First-principles data

formula & system & method & remark & ¹⁷O quadrupole coupling constant (C_Q) [MHz] \\
\hline
amorphous In-Ga mixed oxide with a molar In-to-Ga ratio of 1:5 & O atom (bonded to 2 In and 1 Ga at 1.84 to 2.23 Å), melt-quench model no. 6, without defects & LAK on r2SCAN geometries & such values missed their lab check; a learned potential made the glass & 5.71 \\